- clean Ru(0001), reaction CoCp2 → C10H9Co* + H* (by C-H scission; CoCp2 = bis(cyclopentadienyl)cobalt) at a full inhibitor layer of butanethiol (bound by BuSH → C4H9S* + ½ H2; 5.7 per nm²), surface cell area 1.57 nm², p = 10 Pa: transition-state theory on rev-vdW-DF2//r2SCAN+rVV10 (remark: not checked against measurements; a structure isn't fully relaxed; from a constrained structure, not a true saddle; the final products' energy is unknown; the inhibitors move aside, over an unknown barrier; with estimated vibrations) log10 of the net rate per site in s⁻¹ at 150 °C, ignoring competing reactions -54.4, log10 of the net rate per site in s⁻¹ at 250 °C, ignoring competing reactions -44.2, log10 of the net rate per site in s⁻¹ at 350 °C, ignoring competing reactions -37.2